DFT results

- PbP (space group Fm-3m), at 4 GPa: WC DOS near EF (about ±0.2 eV) 0.341 states/eV per atom, average Fermi velocity 13.69 10⁵ m/s
- CdZnSeTe (space group P3m1), -1% biaxial strain in the (0001) plane: r²SCAN calculated Eg (direct) 0.322 eV
- triclinic Ca₅V₂BiO₁₀ (space group P1): PBE+U net magnetization 0.17 μB/atom
- hexagonal tungsten(IV) sulfide (WS₂) (space group P6₃/mmc), -0.75% uniaxial strain along [1-100]: GLLB-SC (remark: doubtful) me* 0.51 m_0